{"formula": "Ni4SiHf3", "sg": "Pm", "xc": "DFT (PBE)", "density of states within about 0.2 eV of the Fermi level [states/eV per atom]": 0.585}
{"formula": "Au2Ag3Pd3In2", "sg": "Pm", "case": "Pm order with 42% unlike pairs", "xc": "WC", "density of states within about 0.2 eV of the Fermi level [states/eV per atom]": 0.315}
{"formula": "Ta (elemental tantalum)", "sg": "Im-3m", "xc": "DFT (PBEsol)", "density of states within about 0.2 eV of the Fermi level [states/eV per atom]": 1.305, "mean Fermi velocity [10⁵ m/s]": 6.148}
{"formula": "MoAg", "sg": "P4/nmm", "xc": "DFT (PBE)", "density of states within about 0.2 eV of the Fermi level [states/eV per atom]": 0.860, "mean Fermi velocity [10⁵ m/s]": 3.886, "Drude plasma energy (mean over directions) [eV]": 5.271, "Drude plasma energy (in the basal plane) [eV]": 5.272, "Drude plasma energy (along c) [eV]": 5.269, "resistivity times mean free path, ρλ (mean over directions) [10⁻¹⁶ Ω m²]": 9.403}
{"formula": "TaH2 (tantalum dihydride)", "sg": "Fm-3m", "xc": "DFT (LDA)", "density of states within about 0.2 eV of the Fermi level [states/eV per atom]": 0.349, "mean Fermi velocity [10⁵ m/s]": 5.528}
{"formula": "OsK2F5Br", "sg": "I4mm", "xc": "DFT (PBEsol)", "density of states within about 0.2 eV of the Fermi level [states/eV per atom]": 0.628, "spin polarisation near the Fermi level [%]": -100, "largest spin moment on one atom [μB]": 1.550}
{"formula": "IrTiHf2Si4", "sg": "Pm", "case": "under uniaxial strain of -2.25% in the [010] direction", "xc": "DFT (r2SCAN)", "density of states within about 0.2 eV of the Fermi level [states/eV per atom]": 0.377, "energy relative to the unstrained cell [meV/atom]": 3.901, "uniaxial stress, positive in tension [GPa]": -3.574}
{"formula": "Pt2Mo-type Ni2V", "xc": "DFT (r2SCAN)", "density of states within about 0.2 eV of the Fermi level [states/eV per atom]": 0.828, "mean Fermi velocity [10⁵ m/s]": 3.589}